DFT results

| compound | method | remark | standard reduction potential on the SHE scale [V] |
|---|---|---|---|
| the aqueous half-reaction [CrO2F3]⁻ + H2O + 3 H⁺ + 3 e⁻ ⇌ [CrF3(OH)(H2O)2]⁻ | PBE0-D3(BJ)/SMD//B3LYP-D4 with no outer waters | the same calculation in ωB97M-V/SMD missed its lab check; the method's mean absolute error on like measurements is 0.38 V | 1.52 |